Simulation summary

Q: What does LAK on r2SCAN geometries give for an O atom (neighbours Ga at 1.84 Å (which has 4 O), Ga at 1.90 Å (5 O), Ga at 1.94 Å (3 O); 2.7 Å from the defect) at an O vacancy (charge +1; the missing O was bonded to 3 Ga; nearest metals Ga at 1.9 Å, Ga at 2.2 Å, Ga at 2.6 Å, Ga at 2.7 Å and Ga at 2.9 Å) in Ga2O3 in the amorphous phase (remark: not checked against measurements; a learned potential made the glass; this form is never the stable one in HSE06)?
A: The isotropic component of the ¹⁷O hyperfine tensor is -128 MHz, the smallest-magnitude principal value of the ¹⁷O hyperfine tensor is -118 MHz, the intermediate-magnitude principal component of the oxygen-17 hyperfine interaction is -119 MHz and the ¹⁷O hyperfine principal value (largest in magnitude) is -148 MHz.

Task: estimate the DFT (r2SCAN) result for an O atom (neighbours Zn at 1.92 Å (which has 4 O), Zn at 2.07 Å (5 O), In at 2.15 Å (5 O), In at 2.24 Å (6 O); 2.36 Å from the defect) with the most spin in its sphere at interstitial H (charge 0; as H on metal; nearest metals Zn at 1.7 Å, In at 1.9 Å, In at 2.8 Å, Zn at 2.9 Å and Zn at 3.0 Å) in amorphous In-Ga-Zn oxide (In:Ga:Zn = 3:1:2) (remark: a learned potential made the glass; the structure isn't a minimum in HSE06; this form is never the stable one in HSE06).
Answer: isotropic component of the ¹⁷O hyperfine tensor -20.8 MHz, smallest-magnitude principal value of the ¹⁷O hyperfine tensor 8.9 MHz, intermediate-magnitude principal component of the oxygen-17 hyperfine interaction 9.4 MHz and ¹⁷O hyperfine principal value (largest in magnitude) -80.7 MHz

Task: estimate the DFT (r2SCAN) result for an O atom (neighbours Ga at 1.94 Å (which has 4 O), Ga at 2.00 Å (4 O), Ga at 2.01 Å (4 O); 1.81 Å from the defect) at an O vacancy (charge +1; the missing O was bonded to 3 Ga; nearest metals Ga at 1.8 Å, Ga at 2.0 Å, Ga at 2.2 Å, Zn at 2.9 Å and Ga at 2.9 Å) in amorphous In-Ga-Zn-O (In:Ga:Zn = 1:4:1) (remark: not checked against measurements; a learned potential made the glass; it may ionize in a larger cell; this form is never the stable one in HSE06).
Answer: isotropic component of the ¹⁷O hyperfine tensor -115 MHz, smallest-magnitude principal value of the ¹⁷O hyperfine tensor -109 MHz, intermediate-magnitude principal component of the oxygen-17 hyperfine interaction -109 MHz and ¹⁷O hyperfine principal value (largest in magnitude) -127 MHz

Task: estimate the LAK on r2SCAN geometries result for an O atom (neighbours Zn at 1.98 Å (which has 3 O), Zn at 1.99 Å (4 O), Zn at 2.01 Å (4 O), Zn at 2.07 Å (4 O); 2.41 Å from the defect) at an O vacancy holding two H (charge +1; as two H on metals; the missing O was bonded to 2 Ga and 1 Zn; nearest metals Ga at 1.7 Å, Zn at 1.8 Å, Ga at 2.9 Å, Zn at 3.5 Å and Zn at 3.5 Å) in amorphous Ga-Zn-O with Ga:Zn = 1:5 (remark: a learned potential made the glass; this form is never the stable one in HSE06).
Answer: isotropic component of the ¹⁷O hyperfine tensor -38.8 MHz, smallest-magnitude principal value of the ¹⁷O hyperfine tensor -16.7 MHz, intermediate-magnitude principal component of the oxygen-17 hyperfine interaction -17.1 MHz and ¹⁷O hyperfine principal value (largest in magnitude) -82.7 MHz

Q: What does LAK on r2SCAN geometries give for an O atom (neighbours Zn at 1.95 Å (which has 4 O), Zn at 1.96 Å (4 O), Zn at 2.06 Å (5 O), In at 2.08 Å (3 O); 4.86 Å from the defect) at an O vacancy holding one H (charge 0; as H on metal; the missing O was bonded to 3 Zn; nearest metals Zn at 1.6 Å, Zn at 1.7 Å, Zn at 2.8 Å, Zn at 3.1 Å and In at 3.2 Å) in amorphous In-Zn-O with In:Zn = 1:2 (remark: not checked against measurements; a learned potential made the glass; this form is never the stable one in HSE06)?
A: The isotropic component of the ¹⁷O hyperfine tensor is -36.9 MHz, the smallest-magnitude principal value of the ¹⁷O hyperfine tensor is -24.0 MHz, the intermediate-magnitude principal component of the oxygen-17 hyperfine interaction is -24.3 MHz and the ¹⁷O hyperfine principal value (largest in magnitude) is -62.5 MHz.

Q: What does DFT (r2SCAN) give for an O atom (neighbours Ga at 1.88 Å (which has 3 O), Ga at 1.89 Å (4 O), In at 2.19 Å (5 O); 2.31 Å from the defect) at an O vacancy holding one H (charge 0; as H on metal; the missing O was bonded to 1 In and 3 Ga; nearest metals Ga at 1.9 Å, Ga at 2.1 Å, In at 2.3 Å, Ga at 2.3 Å and In at 3.5 Å) in amorphous In-Ga-O with In:Ga = 1:5 (remark: not checked against measurements; a learned potential made the glass; it may ionize in a larger cell; this form is never the stable one in HSE06)?
A: The isotropic component of the ¹⁷O hyperfine tensor is -72.3 MHz, the smallest-magnitude principal value of the ¹⁷O hyperfine tensor is -63.9 MHz, the intermediate-magnitude principal component of the oxygen-17 hyperfine interaction is -64.3 MHz and the ¹⁷O hyperfine principal value (largest in magnitude) is -88.8 MHz.

Task: estimate the DFT (r2SCAN) result for an O atom (neighbours Ga at 1.93 Å (which has 5 O), In at 2.08 Å (4 O), In at 2.24 Å (6 O), In at 2.30 Å (5 O); 2.91 Å from the defect) at an O vacancy (charge +1; the missing O was bonded to 3 In; nearest metals In at 2.1 Å, In at 2.3 Å, In at 2.4 Å, In at 2.8 Å and Ga at 3.7 Å) in amorphous In-Ga-O with In:Ga = 3:1 (remark: not checked against measurements; a learned potential made the glass; it may ionize in a larger cell; this form is never the stable one in HSE06).
Answer: isotropic component of the ¹⁷O hyperfine tensor -66.4 MHz, smallest-magnitude principal value of the ¹⁷O hyperfine tensor -54.9 MHz, intermediate-magnitude principal component of the oxygen-17 hyperfine interaction -55.4 MHz and ¹⁷O hyperfine principal value (largest in magnitude) -88.9 MHz

Task: estimate the DFT (r2SCAN) result for an O atom (neighbours Zn at 2.00 Å (which has 5 O), Zn at 2.03 Å (4 O), Zn at 2.03 Å (5 O), In at 2.11 Å (5 O); 2.57 Å from the defect) at interstitial H (charge 0; as H on metal; nearest metals Zn at 1.7 Å, Zn at 2.1 Å, Zn at 2.5 Å, Zn at 2.8 Å and Zn at 3.1 Å) in amorphous In-Zn-O with In:Zn = 1:3 (remark: a learned potential made the glass; the structure isn't a minimum in HSE06; this form is never the stable one in HSE06).
Answer: isotropic component of the ¹⁷O hyperfine tensor -27.0 MHz, smallest-magnitude principal value of the ¹⁷O hyperfine tensor -9.6 MHz, intermediate-magnitude principal component of the oxygen-17 hyperfine interaction -9.7 MHz and ¹⁷O hyperfine principal value (largest in magnitude) -61.6 MHz

Task: estimate the LAK on r2SCAN geometries result for an O atom (neighbours Ga at 1.79 Å (which has 4 O), Zn at 1.93 Å (3 O), Zn at 1.96 Å (4 O); 3.35 Å from the defect) at an O vacancy (charge +1; the missing O was bonded to 4 Zn; nearest metals Zn at 1.9 Å, Zn at 1.9 Å, Zn at 2.1 Å, Zn at 2.8 Å and Ga at 3.3 Å) in amorphous Ga-Zn-O with Ga:Zn = 1:1 (remark: not checked against measurements; a learned potential made the glass; this form is never the stable one in HSE06).
Answer: isotropic component of the ¹⁷O hyperfine tensor -45.1 MHz, smallest-magnitude principal value of the ¹⁷O hyperfine tensor -35.2 MHz, intermediate-magnitude principal component of the oxygen-17 hyperfine interaction -35.8 MHz and ¹⁷O hyperfine principal value (largest in magnitude) -64.4 MHz

Q: What does LAK on r2SCAN geometries give for an O atom (neighbours Ga at 1.85 Å (which has 3 O), Zn at 1.91 Å (5 O), Ga at 2.15 Å (5 O), In at 2.28 Å (6 O); 3.18 Å from the defect) at an O vacancy holding one H (charge 0; as H on metal; the missing O was bonded to 2 Ga and 1 Zn; nearest metals Ga at 1.8 Å, Ga at 1.9 Å, Zn at 2.6 Å, Ga at 3.5 Å and Zn at 3.6 Å) in amorphous In-Ga-Zn-O (In:Ga:Zn = 1:3:2) (remark: not checked against measurements; a learned potential made the glass; this form is never the stable one in HSE06)?
A: The isotropic component of the ¹⁷O hyperfine tensor is -48.6 MHz, the smallest-magnitude principal value of the ¹⁷O hyperfine tensor is -38.6 MHz, the intermediate-magnitude principal component of the oxygen-17 hyperfine interaction is -38.8 MHz and the ¹⁷O hyperfine principal value (largest in magnitude) is -68.4 MHz.

Task: estimate the HSE06 on r2SCAN geometries result for an O atom (neighbours Ga at 1.85 Å (which has 3 O), Ga at 1.89 Å (5 O), Zn at 1.94 Å (5 O); 3.2 Å from the defect) at an O vacancy holding one H (charge 0; as H on metal; the missing O was bonded to 1 In, 1 Ga and 2 Zn; nearest metals Ga at 1.8 Å, Zn at 2.1 Å, In at 2.4 Å, Zn at 2.5 Å and Ga at 3.5 Å) in a-InGaZnO4 cooled at a rate of 3 × 10¹² K/s (remark: not checked against measurements; a learned potential made the glass; it may ionize in a larger cell; this form is never the stable one in HSE06).
Answer: isotropic component of the ¹⁷O hyperfine tensor -54.4 MHz, smallest-magnitude principal value of the ¹⁷O hyperfine tensor -42.6 MHz, intermediate-magnitude principal component of the oxygen-17 hyperfine interaction -43.1 MHz and ¹⁷O hyperfine principal value (largest in magnitude) -77.5 MHz

Task: estimate the HSE06 on r2SCAN geometries result for an O atom (neighbours Ga at 1.83 Å (which has 3 O), Zn at 1.95 Å (4 O), Zn at 1.97 Å (4 O); 2.77 Å from the defect) at an O vacancy (charge +1; the missing O was bonded to 1 In, 1 Ga and 2 Zn; nearest metals Ga at 1.9 Å, Zn at 1.9 Å, In at 2.1 Å, Zn at 2.4 Å and In at 3.3 Å) in amorphous In-Ga-Zn-O (In:Ga:Zn = 1:1:2) (remark: not checked against measurements; a learned potential made the glass; it may ionize in a larger cell; this form is never the stable one in HSE06).
Answer: isotropic component of the ¹⁷O hyperfine tensor -49.3 MHz, smallest-magnitude principal value of the ¹⁷O hyperfine tensor -37.3 MHz, intermediate-magnitude principal component of the oxygen-17 hyperfine interaction -37.6 MHz and ¹⁷O hyperfine principal value (largest in magnitude) -72.9 MHz

Q: What does LAK on r2SCAN geometries give for an O atom (neighbours Ga at 1.91 Å (which has 4 O), Ga at 1.94 Å (4 O), Ga at 1.96 Å (4 O); 2.22 Å from the defect) at an O vacancy (charge +1; the missing O was bonded to 3 Ga; nearest metals Ga at 1.6 Å, Ga at 1.8 Å, Ga at 1.9 Å, Ga at 3.3 Å and Zn at 3.5 Å) in amorphous Ga-Zn-O with Ga:Zn = 2:1 (remark: not checked against measurements; a learned potential made the glass; it may ionize in a larger cell; this form is never the stable one in HSE06)?
A: The isotropic component of the ¹⁷O hyperfine tensor is -120 MHz, the smallest-magnitude principal value of the ¹⁷O hyperfine tensor is -111 MHz, the intermediate-magnitude principal component of the oxygen-17 hyperfine interaction is -112 MHz and the ¹⁷O hyperfine principal value (largest in magnitude) is -138 MHz.

Task: estimate the LAK on r2SCAN geometries result for an O atom (neighbours Ga at 1.85 Å (which has 4 O), Zn at 1.94 Å (4 O), In at 2.31 Å (7 O), In at 2.48 Å (6 O); 2.56 Å from the defect) at interstitial H (charge 0; as H on metal; nearest metals Zn at 1.7 Å, Zn at 2.8 Å, Ga at 2.9 Å, In at 3.2 Å and In at 3.3 Å) in amorphous In-Ga-Zn-O (In:Ga:Zn = 2:1:2) (remark: a learned potential made the glass; the structure isn't a minimum in HSE06; this form is never the stable one in HSE06).
Answer: isotropic component of the ¹⁷O hyperfine tensor -38.3 MHz, smallest-magnitude principal value of the ¹⁷O hyperfine tensor -20.9 MHz, intermediate-magnitude principal component of the oxygen-17 hyperfine interaction -21.2 MHz and ¹⁷O hyperfine principal value (largest in magnitude) -72.8 MHz

Task: estimate the LAK on r2SCAN geometries result for an O atom (neighbours Zn at 1.97 Å (which has 4 O), In at 2.16 Å (5 O), In at 2.21 Å (4 O), In at 2.29 Å (6 O); 2.87 Å from the defect) at an O vacancy (charge +1; the missing O was bonded to 3 In and 2 Zn; nearest metals In at 2.4 Å, Zn at 2.4 Å, In at 2.5 Å, Zn at 2.5 Å and In at 2.6 Å) in amorphous In-Ga-Zn-O (In:Ga:Zn = 4:1:1) (remark: not checked against measurements; a learned potential made the glass; it may ionize in a larger cell; this form is never the stable one in HSE06).
Answer: isotropic component of the ¹⁷O hyperfine tensor -73.1 MHz, smallest-magnitude principal value of the ¹⁷O hyperfine tensor -62.4 MHz, intermediate-magnitude principal component of the oxygen-17 hyperfine interaction -62.9 MHz and ¹⁷O hyperfine principal value (largest in magnitude) -94.1 MHz

Q: What does LAK on r2SCAN geometries give for an O atom (neighbours Zn at 2.00 Å (which has 4 O), Zn at 2.01 Å (4 O), In at 2.14 Å (5 O), In at 2.21 Å (4 O); 2.61 Å from the defect) at an O vacancy (charge +1; the missing O was bonded to 2 In and 2 Zn; nearest metals In at 2.0 Å, Zn at 2.1 Å, In at 2.5 Å, Zn at 2.6 Å and Zn at 3.4 Å) in amorphous In-Zn oxide (In:Zn = 1:5) (remark: not checked against measurements; a learned potential made the glass; it may ionize in a larger cell; this form is never the stable one in HSE06)?
A: The isotropic component of the ¹⁷O hyperfine tensor is -67.5 MHz, the smallest-magnitude principal value of the ¹⁷O hyperfine tensor is -56.8 MHz, the intermediate-magnitude principal component of the oxygen-17 hyperfine interaction is -57.1 MHz and the ¹⁷O hyperfine principal value (largest in magnitude) is -88.7 MHz.